Crystal	Space group	Case	Functional	Remark	Result
bare Mo(110) slab	-	bis(diethylamino)silane adsorbed on a full inhibitor layer of aniline (bound by aniline → C6H6N* + ½ H2; 2.6 per nm²), 10 Pa gas pressure, 1.54 nm² cell	transition-state theory on optB88-vdW//r2SCAN+rVV10	not checked against measurements; with estimated vibrations	log10 of the equilibrium fractional coverage by the intact molecule, ignoring reactions (250 °C) -6.9
amorphous InGaZnO4 of low density (4.75 g/cm³)	-	In atom (bonded to 6 O; to 5 O without the defect; 2.57 Å from the defect) at interstitial H (charge +1; as a hydroxyl; nearest metals In at 2.6 Å, In at 2.6 Å, Ga at 2.8 Å, Zn at 3.4 Å and In at 3.5 Å)	r2SCAN	such values missed their lab check, which had only other elements; a learned potential made the glass	quadrupole coupling C_Q of ¹¹⁵In 146 MHz; field-gradient asymmetry η 0.15
freestanding (111)-oriented Hf₀.₅Zr₀.₅O₂ thin film 8 cation layers thick, cut from the ferroelectric orthorhombic Pca2_1 phase	-	polar axis c, Hf and Zr in alternate planes, in-plane lattice relaxed, with areas as cut, bare	r2SCAN+rVV10	not checked against measurements	mean bond length of O bound to 2 cations (at the polarization's positive face) 2.02 Å; mean Bader charge of O bound to 2 cations (at the polarization's positive face) -1.28 e; mean bond length of O bound to 3 cations (at the polarization's positive face) 2.17 Å; mean Bader charge of O bound to 3 cations (at the polarization's positive face) -1.34 e; mean bond length of O bound to 4 cations (at the polarization's positive face) 2.18 Å; mean Bader charge of O bound to 4 cations (at the polarization's positive face) -1.35 e
WCl₅(a) + Si(a) → WCl₄(a) + SiCl(a) on tetragonal WSi₂(112) (Si-terminated)	-	-	RPBE//rev-vdW-DF2	a lower path, on which other bonds change too, may exist; a reactant or product has no intact minimum	activation barrier from the separately adsorbed reactants 1.00 eV
the aqueous cleavage of the Si-O bond of Si(OH)2F-OSiH3 (a cluster model of SiO2) by HF with H3O⁺	-	3 further explicit waters, etchant at 1 mol/L, its parts already together, associative path	PBE0-D3(BJ)/SMD//B3LYP-D4	this method missed its lab check	Gibbs energy barrier at 25 °C (largest rise from the reactants or any minimum reached first) 58.4 kJ/mol; log10 of the Eyring rate per bond in s⁻¹ (25 °C, 1 mol/L of preassociated etchant) 2.6
gas-phase reaction Rh(thd)(CO)2 → Rh(thd)(CO) + CO	-	thd: 2,2,6,6-tetramethyl-3,5-heptanedionato	a collision-limit estimate on CCSD(T)//PBE0-D3(BJ)	not checked against measurements	log10 of an upper bound on the high-pressure rate constant in s⁻¹ (200 °C) -5.7; log10 of an upper bound on the high-pressure rate constant in s⁻¹ (300 °C) -1.4; log10 of an upper bound on the high-pressure rate constant in s⁻¹ (400 °C) 1.5
atomic Rh adsorbed on the Al/Rh-terminated (110) facet of RhAl (structure type CsCl)	-	ideal, unreconstructed surface	r2SCAN	not checked against measurements; uses lower magnetic states in which it wasn't relaxed	Vineyard attempt frequency (along [001]) 7.0 THz; magnitude of the saddle's imaginary frequency (along [001]) 1.9 THz
wurtzite AlN doped with 8.33% Ga on the cation sites	-	no applied stress, one quasirandom Al₄₄Ga₄N₄₈ supercell, single-domain homogeneous reversal by way of the h-BN-type structure	r2SCAN+rVV10	this method missed its lab check; real films switch at far lower fields	intrinsic coercive field from the path's steepest slope (forward) 34.2 MV/cm; intrinsic coercive field from the path's steepest slope (backward) 34.1 MV/cm
the reaction AlH2* + NiCl2* → AlH2Cl* + NiCl* on Al/Ni-terminated NiAl(110)	-	-	rev-vdW-DF2	the saddle is only one stage's, and another may be higher; DFT didn't follow the whole path	Ni-Cl distance in the transition state (breaking bond) 2.17 Å; Al-Cl distance in the transition state (forming bond) 2.48 Å; magnitude of the transition state's imaginary frequency (rigid slab) 26 cm-1; net Bader charge on the adsorbate in the transition state -0.67 e; zero-point correction to the forward barrier -0.01 eV
polar Pca2₁ HfO₂ containing Ba on 3.12% of cation sites together with compensating O-site vacancies on 1.56% of O sites	-	(001) film, in-plane biaxial strain -3%, a single quasi-random Hf₃₁BaO₆₃ configuration, best (lowest) unconstrained path found for reversing P in 32 f.u.	PBEsol	not checked against measurements; the path passes a structure below both polar states	switching barrier 28.2 meV per formula unit
the aqueous cleavage of the Si-N bond of Si(NH2)2(OH)-NHSiH3 (a cluster model of silicon nitride) by water (helped by acetic acid)	-	3 further explicit waters, etchant at 1 mol/L, associative path	PBE0-D3(BJ)/SMD//B3LYP-D4	this method missed its lab check	Gibbs energy of the reactant complex relative to the separated reactants (25 °C) -5.0 kJ/mol; Gibbs energy of the first transition state relative to the separated reactants (Si-O forms, 25 °C) 18.7 kJ/mol; Gibbs energy of the first intermediate relative to the separated reactants (adduct, 25 °C) 6.4 kJ/mol; Gibbs energy of the second intermediate relative to the separated reactants (adduct, 25 °C) -6.0 kJ/mol; Gibbs energy of the third transition state relative to the separated reactants (2 H transfers, 25 °C) -5.8 kJ/mol; Gibbs energy of the third intermediate relative to the separated reactants (adduct, 25 °C) -46.2 kJ/mol
Ge(110) with H termination away from the reaction site	-	reaction GeH4(g) → GeH3* + H* (dissociative adsorption) at two bonded surface atoms (bare Ge and bare Ge), periodic surface cell, 1.36 nm²	HSE06-D3(BJ)//r2SCAN+rVV10 with a ωB97M-V cluster correction	r2SCAN+rVV10 missed its lab check on barriers	activation barrier (from the adsorbed state) 0.98 eV; transition-state energy (relative to the separated reactants) 0.58 eV; reverse barrier 2.45 eV; overall barrier (largest rise from any state to a later one) 0.98 eV
otherwise clean Si₀.₅Ge₀.₅(001)-(2×1) strained to the Si lattice constant (−2.0%)	-	reaction GeH2* → GeH* + H* (decomposition of an adsorbed fragment; the group's H moves to a surface Ge atom that is bonded to its site) bridging neighbouring atoms of two dimers in one row (Si and Si), periodic surface cell, 2.36 nm²	r2SCAN+rVV10	a state with two lone dangling bonds may have a lower, spin-polarized form; one random arrangement of the alloy; other bonds change too	zero-point correction to the reaction energy -0.03 eV
NF₃/H(1 ML, fcc)/Ru(0001)	-	undissociated, 0.99 molecules/nm²	r2SCAN+rVV10	-	shortest nonbonded distance from adsorbate F to surface Ru 3.64 Å; largest change in F-N bond length on adsorption 0.002 Å
La–Ga co-doped polar o-phase Hf₀.₅Zr₀.₅O₂ (Pca2_1) with La on 3.12% and Ga on 3.12% of cation sites, compensated by vacancies on 1.56% of O sites	-	at zero stress, single quasirandom Hf₁₅Zr₁₅LaGaO₆₃ supercell without domain walls, tensor axes: 1 long axis, 3 along P (P = 0 in fluorite)	r2SCAN+rVV10	not checked against measurements	elastic constant C44 90 GPa; elastic constant C55 87 GPa; elastic constant C66 119 GPa
WCl₆ adsorbed at the bare (0001) face of α-Al₂O₃	-	undissociated, 0.73 molecules/nm²	ωB97M-V//r2SCAN+rVV10	not checked against measurements; at best metastable, as a reacted form is lower in r2SCAN+rVV10	adsorption energy (negative if bound) -0.97 eV
non-crystalline In–Ga–Zn oxide with [In]:[Ga]:[Zn] = 5:1:3	-	O atom (neighbours Ga at 1.84 Å (which has 4 O), Zn at 1.94 Å (4 O), In at 2.08 Å (5 O); 3.46 Å from the defect) at an O vacancy (charge +2; the missing O was bonded to 3 In and 1 Zn; nearest metals Zn at 2.1 Å, In at 2.5 Å, In at 2.8 Å, In at 2.9 Å and Zn at 3.2 Å)	r2SCAN ΔSCF	not checked against measurements; a learned potential made the glass; includes a lasting rearrangement of the glass; without the cell's charged background, about 0.2 eV higher per unit of positive charge	core-level O 1s binding-energy shift (relative to its element's mean in the defect-free film) 0.61 eV
non-crystalline In–Ga–Zn oxide with [In]:[Ga]:[Zn] = 2:1:1	-	In atom (bonded to 5 O; 3.93 Å from the defect) at an O vacancy (charge 0; the missing O was bonded to 1 In, 1 Ga and 1 Zn; nearest metals Ga at 1.5 Å, In at 1.9 Å, Zn at 2.5 Å, Ga at 3.4 Å and Zn at 3.5 Å)	r2SCAN	such values missed their lab check, which had only other elements; a learned potential made the glass	quadrupole coupling C_Q of ¹¹⁵In -340 MHz; field-gradient asymmetry η 0.21
one Mo atom on free-standing monolayer 1H-MoS2 with a vacancy of one Mo and all its six S neighbours	-	-	r2SCAN+rVV10	not checked against measurements; the empty opening is metastable; leaving the opening costs more	barrier to pass through the sheet from where it lands 0.55 eV
gas-phase reaction MoF6 + H2O → MoF5(OH) + HF	-	-	transition-state theory on ωB97M(2)//PBE0-D3(BJ)	not checked against measurements; the barrier from the reactants' complex may be much higher	log10 of the rate per molecule in s⁻¹ under 100 Pa of the co-reactant (200 °C) -5.2; log10 of the rate per molecule in s⁻¹ under 100 Pa of the co-reactant (300 °C) -3.8; log10 of the rate per molecule in s⁻¹ under 100 Pa of the co-reactant (400 °C) -2.8
the gas-phase dissociation C2F5CN → C2F5 + CN	-	parent molecule: pentafluoropropionitrile	CCSD(T)//ωB97X-D3(BJ)	not checked against measurements	bond dissociation energy at 0 K 4.73 eV
the aqueous conversion of [Ti(NH2O)(OH)3(H2O)] (octahedral, singlet, ligand bound by 1 O on N and 1 amine N) to [Ti(NH2O)(OH)3(H2O)2] (pentagonal bipyramidal, singlet, ligand bound by 1 O on N and 1 amine N)	-	balanced by liquid water; ligand, in any protonation state: hydroxylamine	ωB97M-V/SMD//B3LYP-D4 with 12 explicit outer waters and a learned potential's vibrations	not checked against measurements; unsure by about 10 kJ/mol	standard Gibbs energy change at 25 °C 17.0 kJ/mol
a-Ga₂O₃	-	O atom (bonded to 4 Ga; 2.90 Å from the defect) at an O vacancy (charge +2; the missing O was bonded to 3 Ga; nearest metals Ga at 2.3 Å, Ga at 2.4 Å, Ga at 2.7 Å, Ga at 3.0 Å and Ga at 3.3 Å)	LAK on r2SCAN geometries	such values missed their lab check; a learned potential made the glass	quadrupole coupling C_Q of ¹⁷O 2.94 MHz
an isolated pair of neutral N and Pt atoms	-	lowest electronic state found, head-on collision, by centre-of-mass energy	scalar-relativistic ωB97M-V	not checked against measurements	distance of closest approach (at 300 eV) 0.671 Å; distance of closest approach (at 1000 eV) 0.4705 Å; distance of closest approach (at 3000 eV) 0.3165 Å
InGaZnO4 (R3m) with Ti on 25% of the Zn sites (3.1×10²¹ cm⁻³)	-	crystal with Ga and Zn in separate layers, periodic array of neutral dopants, at the undoped r2SCAN lattice, no spin-orbit coupling	TASK on r2SCAN geometries	not checked against measurements; dopant states pin the Fermi level, so the carrier count is an estimate	band velocity relative to the undoped band's (corrected for the array's band folding, conduction band, at the level that one electron per dopant would reach) 0.97; spectral weight kept by the unfolded band (conduction band, at the level that one electron per dopant would reach) 90 %; share of the band on Ti (conduction band, at the level that one electron per dopant would reach) 5.3 %; share of the band on the replaced atom before doping (conduction band, at the level that one electron per dopant would reach) 1.9 %
HCl* → Cl* + H* on Si-terminated tetragonal MoSi₂(112) with 9.7 preadsorbed N atoms per nm²	-	cell cross-section 1.24 nm^2	RPBE//rev-vdW-DF2	the layer has a lower arrangement that the search missed; the barrier may be too high, as the path starts above the reactants' lowest state; the surface itself rearranges; may include a further rebuilding of the surface	energy of the transition state relative to the gas-phase reactant 0.73 eV; energy of the transition state less that on the clean surface, both relative to the gas 0.44 eV
hydroxylated monoclinic HfO2(-111), with 2.3 terminal OH and 2.3 bridging OH per nm²	-	band of the rock of CH3 bonded to C (mixed with the twist of CH2 bonded to C and Zn; wag of CH2 bonded to C and Zn; the lower in wavenumber of 2 such; 2 modes per cell) at the reacting site after the step O-H* + ZnEt2 → O-ZnEt* + C2H6, 1.3 nm² cell	PBEsol	not checked against measurements; the product may have lower forms	infrared intensity (per cell, field normal to the surface) 2.5 km/mol
AlN (aluminum nitride)	P6₃mc	ordered alloy with Ge substituting for 1 of 8 Al atoms, wurtzite-type, uncharged Al₇GeN₈ cell in space group P3m1, [0001] tensile loading with all other stresses relaxed to zero	r2SCAN	run without spin, though a magnetic state lies lower at the highest stress	transverse strain (perpendicular to the load and to [2-1-10], at 1% tensile strain) -0.3 %; transverse strain (perpendicular to the load and to [2-1-10], at 2.5% tensile strain) -0.6 %; transverse strain (perpendicular to the load and to [2-1-10], at 5% tensile strain) -1.1 %; transverse strain (perpendicular to the load and to [2-1-10], at 7.5% tensile strain) -1.4 %; transverse strain (perpendicular to the load and to [2-1-10], at 10% tensile strain) -1.6 %; transverse strain (perpendicular to the load and to [2-1-10], at 12.5% tensile strain) -1.8 %
Cu2O(100) with 5.6 bridging OH per nm² (a model of copper's native oxide) versus amorphous SiO2 with 4.1 OH per nm²	-	initial uptake of MoCl5 after the inhibitor trimethoxy(propyl)silane (100 Pa; a layer with a one-molecule gap in each cell wherever it stays), precursor at 10 Pa	transition-state theory on HSE06-D3(BJ)//r2SCAN+rVV10 (no better than guessing on published processes)	r2SCAN+rVV10 missed its lab check on sticking probabilities; first steps on ideal surfaces, not a film's selectivity; one patch of a glass that a learned potential made; the slab has a lower form; this approach missed its lab check on selectivity; uptake on SiO2 may be too low; uptake on oxidised Cu may be too high	log10 of the uptake rate on oxidised Cu over that on SiO2 (250 °C) 0.3; log10 of the uptake rate on oxidised Cu over that on SiO2 (400 °C) 1.1; log10 of the uptake rate on oxidised Cu over that on SiO2 (550 °C) 1.6
amorphous gallium-zinc oxide (5:1 Ga:Zn)	-	Ga atom (with a share of the trapped electrons; neighbours O at 1.89, 1.90, 1.95 and 2.10 Å; nearest metal Ga at 2.38 Å; 1.45 Å from the defect) at an O vacancy holding one H (charge -1; as H on metal; the missing O was bonded to 2 Ga and 2 Zn; nearest metals Ga at 1.4 Å, Ga at 1.7 Å, Ga at 2.1 Å, Ga at 3.0 Å and Ga at 3.6 Å)	r2SCAN	not checked against measurements; a learned potential made the glass; metals trap two of the electrons, and in HSE06 such forms are almost never as stable as charge +1; without the cell's charged background, about 0.2 eV higher per unit of positive charge; with the core hole its sign may differ	initial-state Ga 1s binding-energy shift (relative to its element's mean in the defect-free film) -0.43 eV; initial-state Ga 1s binding-energy shift (relative to the same atom without the defect) -0.41 eV
non-crystalline In–Ga–Zn oxide with [In]:[Ga]:[Zn] = 2:2:1	-	Ga atom (bonded to 5 O at 1.86 to 2.13 Å) (the lower in coupling of 2 such), pristine, quenched model 5	r2SCAN with semicore states	such values missed their lab check; a learned potential made the glass	quadrupole coupling C_Q of ⁷¹Ga -10.8 MHz
bare Co(0001)	-	reaction HfCl4 → HfCl3* + Cl* at a full inhibitor layer of acetic acid (bound by AcOH → C2H3O2* + ½ H2; 6.8 per nm²), 1.47 nm² cell, gas at 10 Pa	transition-state theory on optB88-vdW//r2SCAN+rVV10	not checked against measurements; from a constrained structure, not a true saddle; the inhibitors move aside, over an unknown barrier; the product can fall back, so it assumes a further step that takes 1 s; the top may be a constrained point on the way into the layer; with estimated vibrations	log10 of the net rate per site in s⁻¹, ignoring competing reactions (150 °C) 0.3; log10 of the net rate per site in s⁻¹, ignoring competing reactions (250 °C) -2.2; log10 of the net rate per site in s⁻¹, ignoring competing reactions (350 °C) -3.8